Computed values

SrCdNBr [R-3m]
functional: r2SCAN+D3(BJ)
calculated smallest direct gap: 1.436 eV

diarsenic triselenide [C2/m]
functional: PBE0
calculated smallest direct gap: 1.677 eV
lab value: As2Se3 (phase not stated): smallest direct gap = 2.0 eV (single crystal, 300 K, optical absorption)

Cd2GeSiP4 [I-4]
functional: GGA-PBEsol
calculated smallest direct gap: 1.343 eV

FrCs4HBr4 [I4/m], uniaxially strained by +3% along [100], zero transverse strain
functional: DD-r2SCANH+SOC
calculated smallest direct gap: 5.802 eV

CsC2O2 [C2/m], uniaxial [010] strain of -2.4%
functional: N12-SX
calculated smallest direct gap: 4.319 eV

Te2Se [R3m], -2.4% (0001) biaxial strain
functional: HSE06+D3(BJ)
calculated smallest direct gap: 1.079 eV

NbGaF6 [P312]
functional: HSE
calculated smallest direct gap: 4.281 eV

Cs2TeO4 [I4/mmm]
functional: HSE
remark: doubtful: two programs disagree under PBEsol
calculated smallest direct gap: 3.619 eV